r2SCAN run on Nd4TeSe5 (space group I-4) finished: E_form = -2.1 eV atom⁻¹
r2SCAN run on InAlF4 (space group C2/c) finished: volume = 13 A^3/atom
PBEsol run on orthorhombic MgNb2O4 (space group Pbcn) finished: E_form = -2.6 eV atom⁻¹
r2SCAN run on orthorhombic Ni2H (space group Pbcn) finished: G = 69 GPa, elastic modulus = 185 GPa
HSE06 run on triclinic Sc2SiO5 (space group P-1) finished: volume = 12 A^3/atom
r2SCAN+rVV10 run on rhombohedral AuRhS2(11-20) surface (space group R3m) finished: surface energy σ = 0.8 J/m^2
r2SCAN run on In2Ti6N7 (space group P-3m1) finished: E_form = -1.6 eV atom⁻¹
HSE06 run on tetragonal YBiO4 (space group P4/nbm) finished: magnetic moment per atom = 0.0 Bohr magnetons per atom
r2SCAN run on cubic LaCu3Al2Ta2O12 (space group Pn-3) (remark: the magnetic order is undecided) finished: highest magnetic moment on any atom = 0.49 Bohr magnetons, μ_0M = 0.11 T, unsigned degree of spin polarisation at E_F = 100 %, energy gain of the FM state over the most stable alternative spin configuration = 3 meV per magnetic atom
r2SCAN run on tetragonal Li2BaSiS4(1 1 0) surface (space group I-42m) finished: surface energy σ = 0.5 J/m^2
r2SCAN+rVV10 run on GaTi2VO8 (space group Pmma) finished: bulk modulus K = 184 GPa
r2SCAN run on rhombohedral Pd3PtGa2Al3 (space group R3m) finished: bulk modulus K = 152 GPa